amorphous phase of As2Se3, one CH4 molecule, lowest-energy site in one cell, centered 2.57 Å from the nearest atom of the pristine glass, shortest contact H–Se 2.80 Å | r²SCAN on r²SCAN+rVV10 geometries (remark: not checked against measurements; a learned potential made the glass) | insertion energy (from the gas phase, negative when bound) 0.23 eV
amorphous phase of GeSe2, one Ne atom, lowest-energy site in one cell, centered 3.33 Å from the nearest atom of the pristine glass, shortest contact Ne–Se 3.34 Å | r²SCAN+rVV10 (remark: not checked against measurements; a learned potential made the glass) | insertion energy (from the gas phase, negative when bound) -0.13 eV | zero-point vibrational energy (ZPVE) correction to the solution energy 0.01 eV
zirconium monocarbide (space group #225), Si on the C site, rich limits from the elemental reference phases or the onset of spontaneous vacancy formation, neglecting secondary compound phases | RPBE on r²SCAN geometries (remark: not checked against measurements) | Si impurity formation energy in the Zr-rich limit, referenced to bulk Si 1.61 eV | Si impurity formation energy in the C-rich limit, referenced to bulk Si 2.49 eV
interstitial Ag in organosilicate glass (SiCOH) with a CH3/Si ratio of 2/3, net charge -1, Fermi energy at midgap, cell average over ground-state sites | PBEsol on r²SCAN geometries (remark: not checked against measurements; the glass is a bond-switching model) | E_sol vs. bulk Ag 3.97 eV | dissolution energy with respect to a free Ag atom 0.88 eV
CoSi2 (space group Fm-3m), Cd on Co's site | PBEsol on r²SCAN geometries (remark: not checked against measurements) | solution energy of Cd relative to bulk Cd and bulk Co 3.94 eV
an extra Zn atom in amorphous Ta75Si25, relaxed from the largest voids, mean over sites | RPBE on r²SCAN geometries (remark: not checked against measurements; a learned potential made the glass) | E_sol vs. bulk Zn 1.28 eV
platinum dialuminide (space group #225), Co on the Pt site | PBEsol on r²SCAN geometries (remark: not checked against measurements) | solution energy of Co relative to bulk Co and bulk Pt 1.85 eV
dititanium nitride (space group #136), Ir on the Ti site, rich limits from the elemental reference phases or the onset of spontaneous vacancy formation, neglecting secondary compound phases | PBEsol on r²SCAN geometries (remark: not checked against measurements) | Ir impurity formation energy in the Ti-rich limit, referenced to bulk Ir 2.30 eV | Ir impurity formation energy in the N-rich limit, referenced to bulk Ir 0.10 eV
titanium monocarbide (space group #225), Nb on the Ti site, rich limits from the elemental reference phases or the onset of spontaneous vacancy formation, neglecting secondary compound phases | RPBE on r²SCAN geometries (remark: not checked against measurements) | Nb impurity formation energy in the Ti-rich limit, referenced to bulk Nb -1.11 eV | Nb impurity formation energy in the C-rich limit, referenced to bulk Nb -1.61 eV
HfC (space group Fm-3m), F trapped at a vacancy of Hf, F next to 5 Hf and 1 C, host C displaced off the lattice sites, including the vacancy's formation, F taken from F2 gas, removed Hf referred to the pure element | r²SCAN+rVV10 on rescaled r²SCAN geometries (remark: not checked against measurements) | solution energy without ZPE correction 3.85 eV | solution energy including r2SCAN zero-point energy 3.86 eV
iridium dioxide (space group #136), Fe on the O site, rich limits from the elemental reference phases or the onset of spontaneous vacancy formation, neglecting secondary compound phases | PBEsol on r²SCAN geometries (remark: not checked against measurements) | Fe impurity formation energy in the Ir-rich limit, referenced to bulk Fe 3.38 eV | Fe impurity formation energy in the O-rich limit, referenced to bulk Fe 4.71 eV
amorphous In2O3, one H2O molecule, at one cell's lowest site, centred 2.03 Å from the nearest atom of the undisturbed glass, closest contact H to O 1.31 Å | PBE0-D3(BJ) on r²SCAN+rVV10 geometries (remark: not checked against measurements; a learned potential made the glass; bonds of the glass change; for the intact gas, which may also react with the glass; the energy may include a settling of the glass) | insertion energy (from the gas phase, negative when bound) -0.09 eV
zirconium disilicide (space group #63), Be on the Zr site, rich limits from the elemental reference phases or the onset of spontaneous vacancy formation, neglecting secondary compound phases | r²SCAN (remark: not checked against measurements) | Be impurity formation energy in the Zr-rich limit, referenced to bulk Be 3.92 eV | Be impurity formation energy in the Si-rich limit, referenced to bulk Be 2.34 eV
interstitial Y in amorphous Cu50Zr50, relaxation started from the biggest holes in the network, averaged over sites | RPBE on r²SCAN geometries (remark: not checked against measurements; a learned potential made the glass) | E_sol vs. bulk Y 0.86 eV
ZrB2 (space group P6/mmm), C trapped at a vacancy of Zr, C next to 3 B, host B displaced off the lattice sites, including the vacancy's formation, C taken from CH4 with release of H2, removed Zr referred to the pure element | PBEsol on rescaled r²SCAN geometries (remark: not checked against measurements) | solution energy without ZPE correction 9.79 eV | solution energy including r2SCAN zero-point energy 9.24 eV
aluminium (space group #225), substitutional Sb atom | optB86b-vdW on r²SCAN geometries (remark: not checked against measurements) | Sb defect formation energy (reference: elemental bulk Sb) 1.14 eV
Ta4N5 (space group I4/m), Au on Ta's site | r²SCAN (remark: not checked against measurements) | solution energy of Au relative to bulk Au and bulk Ta 6.16 eV
an extra Y atom in amorphous Ru50Zr50, relaxed from the largest voids, mean over sites | PBEsol on r²SCAN geometries (remark: not checked against measurements; a learned potential made the glass) | E_sol vs. bulk Y 0.63 eV | solution energy at the saddle point of the lowest-barrier hop, relative to bulk Y 2.24 eV
Ti2CN (space group #141), Cl trapped at a vacancy of N, Cl, neighbours 6×Ti, 8×C, 4×N, cost of the vacancy included, Cl extracted from HCl liberating H2, removed N returned to the pure element | PBEsol on rescaled r²SCAN geometries (remark: not checked against measurements) | solution energy without ZPE correction 4.27 eV | solution energy including r2SCAN zero-point energy 4.29 eV
titanium monosilicide (space group #62), interstitial Zn atom | optB86b-vdW on r²SCAN geometries (remark: not checked against measurements) | Zn defect formation energy (reference: elemental bulk Zn) 3.65 eV
Os (space group P63/mmc), N trapped at a vacancy, N next to 3 Os, including the vacancy's formation, N taken from N2 gas | PBEsol on rescaled r²SCAN geometries (remark: not checked against measurements) | solution energy without ZPE correction 4.31 eV | solution energy including r2SCAN zero-point energy 4.33 eV
an extra Au atom in amorphous SiO2, charge +2, Fermi level at mid-gap, mean over cells' lowest sites | r²SCAN+rVV10 on r²SCAN geometries (remark: not checked against measurements; a learned potential made the glass) | E_sol vs. bulk Au 6.80 eV | dissolution energy with respect to a free Au atom 2.98 eV
titanium diboride (space group #191), interstitial N atom, energetically most favorable site, N supplied by NH3 precursor, H2 given off | r²SCAN+rVV10 on rescaled r²SCAN geometries (remark: not checked against measurements) | solution energy without ZPE correction 5.57 eV | solution energy including r2SCAN zero-point energy 5.18 eV
vanadium aluminium carbide (space group #194), Sb on the Al site | PBEsol on r²SCAN geometries (remark: not checked against measurements) | solution energy of Sb relative to bulk Sb and bulk Al 0.54 eV
ruthenium oxide (space group #136), F trapped at a vacancy of O, F neighboring 3 Ru and 1 O, vacancy creation included, reference states: F2(g) for added F, elemental oxygen for removed O | PBEsol on rescaled r²SCAN geometries (remark: not checked against measurements; run without spin, though r2SCAN would give the crystal moments) | solution energy without ZPE correction -0.28 eV | solution energy including r2SCAN zero-point energy -0.24 eV
an extra Mo atom in amorphous GeS2, charge +4, Fermi level at mid-gap, mean over cells' lowest sites | r²SCAN+rVV10 on r²SCAN geometries (remark: not checked against measurements; a learned potential made the glass; the guest binds to a flaw of the glass in some cells) | E_sol vs. bulk Mo 4.01 eV | dissolution energy with respect to a free Mo atom -1.97 eV
RhAl (space group Pm-3m), V on Rh's site | optB86b-vdW on r²SCAN geometries (remark: not checked against measurements) | solution energy of V relative to bulk V and bulk Rh 2.15 eV
NbAl3 (space group I4/mmm), interstitial S, most stable site, S next to 3 Al and 2 Nb, S taken from S2 gas | r²SCAN+rVV10 on rescaled r²SCAN geometries (remark: not checked against measurements) | solution energy without ZPE correction 3.11 eV | solution energy including r2SCAN zero-point energy 3.16 eV
tantalum heminitride (space group #162), B trapped at a vacancy of Ta, B coordinated by 5 Ta and 2 N, vacancy formation energy included, B from B2H6 releasing H2, removed Ta referenced to elemental Ta | r²SCAN+rVV10 on rescaled r²SCAN geometries (remark: not checked against measurements; a site further from the vacancy may bind it more) | solution energy without ZPE correction 2.77 eV | solution energy including r2SCAN zero-point energy 2.44 eV
interstitial Ir in amorphous CaMgSi2O6, net charge +1, Fermi energy at midgap, cell average over ground-state sites | r²SCAN+rVV10 on r²SCAN geometries (remark: not checked against measurements; a learned potential made the glass) | E_sol vs. bulk Ir 3.76 eV | dissolution energy with respect to a free Ir atom -3.81 eV
amorphous phase of Al3O3N, one N2 molecule, lowest-energy site in one cell, centered 2.53 Å from the nearest atom of the pristine glass, shortest contact N–O 2.59 Å | r²SCAN on r²SCAN+rVV10 geometries (remark: not checked against measurements; a learned potential made the glass; bonds of the glass change; for the intact gas, which may also react with the glass) | insertion energy (from the gas phase, negative when bound) 1.40 eV
Al3Ni2 (space group #164), Cd on the Ni site | PBEsol on r²SCAN geometries (remark: not checked against measurements) | solution energy of Cd relative to bulk Cd and bulk Ni 2.49 eV